DFT (r2SCAN) gives orthorhombic ZrF4 (zirconium tetrafluoride) (space group Fddd) (lattice parameters set to PtF4 values) a frequency of the lowest Γ-point optical mode (negative values denote imaginary frequencies) of 95.79 cm⁻¹, an average electronic part of the relative permittivity of 2.623 and a direction-averaged n(0) of 1.620. Experiment gives unstrained ZrF4 (monoclinic, C2/c) a refractive index of 1.59 (at 589 nm, single value). DFT (r2SCAN) gives tetragonal Ni2CuGa (space group P4/mmm) (lattice parameters set to Pt2CuGa values) a frequency of the lowest Γ-point optical mode (negative values denote imaginary frequencies) of 92.24 cm⁻¹. hybrid DFT (HSE06) predicts that Mg2Cd3Se5 (space group I-4m2) has a calculated Eg (direct) of 2.250 eV. DFT-PBEsol gives tetragonal Al3P2As (space group I-4m2) ((001) biaxial strain, ε = +0.5%) a frequency of the lowest Γ-point optical mode (negative values denote imaginary frequencies) of 102.3 cm⁻¹, a κl,avg (300 K) of 42.69 W/(m K), a basal-plane (⊥ c) lattice thermal conductivity at T = 300 K of 48.48 W/(m K) and an isotropic average of the lattice thermal conductivity tensor at 300 K in the absence of isotopic disorder of 42.69 W/(m K).